Calculated properties

Crystal, System, Functional, Remark, Si-Si distance in the transition state (breaking bond) [Å], Magnitude of the transition state's imaginary frequency (rigid slab) [cm-1], Net Bader charge on the adsorbate in the transition state [e], Zero-point correction to the forward barrier [eV]
the reaction Si2Cl6* → 2 SiCl3* on Si-terminated IrSi(011) (axes b < a < c) precovered with 19.1 Ir per nm², 1.57 nm² cell, rev-vdW-DF2, DFT didn't follow the whole path; the saddle is mainly another motion than the bond's breaking, 2.44, 54, -0.05, -0.02
reaction Si2H6* → 2 SiH3* on Co/Si-terminated CoSi(100) precovered with 1.9 (Cp) per nm², in-plane cell area 1.56 nm², rev-vdW-DF2, -, 3.48, 175, 0.05, -0.02
reaction Si3H8* → SiH3SiH2* + SiH3* on Si-terminated PtSi(011) (axes b < a < c) precovered with 6.3 Cl per nm², in-plane cell area 1.58 nm², rev-vdW-DF2, -, 2.67, 151, 0.46, -0.01